ZnGa2GeN4 [No. 121]
functional: r²SCAN+rVV10
mass per unit volume: 6.14 g/cc
energy relative to competing phases: 5 meV per atom
cohesive energy: 4.42 eV/atom

CuO [No. 221], temperature: 300
functional: Boltzmann equation in PET-OMat, on a structure that the potential relaxed and DFT didn't
average κ_L at room temperature (MLIP, BTE): 6.05 W/m·K
κ_ph at room temperature along the most thermally conductive direction, from the BTE using a machine learning potential (MLP): 6.05 W/m·K
lattice thermal conductivity along the least conductive direction at room temperature (BTE, machine-learned potential): 6.05 W/m·K
κ_ph anisotropy ratio (max/min, 300 K, MLFF + BTE): 1.00
isotopically pure mean κ_L at room temperature (MLIP, BTE): 6.09 W/m·K
average phonon linewidth-to-frequency ratio at room temperature from the Boltzmann transport equation with a machine-learned interatomic potential: 7.76 %
experimental value: CuO (C2/c): thermal conductivity = 17.7 W/(m K) (ceramic, 311 K, bulk density 6.76 g/cm3)

Mg6Sn2NH [No. 225], (111) slab
functional: r²SCAN
ionization potential (IP): 3.70 eV

Ni2(SeO3)ClF [No. 19], temperature: 300
functional: HSE
4ph share of the total scattering rate of heat-carrying phonons at room temperature (HSE06 phonon BTE): 17.4 %
phonon mean-free-path at a normalised accumulated thermal conductivity of 0.5 at room temperature (Peierls–Boltzmann equation, HSE06): 15.2 nm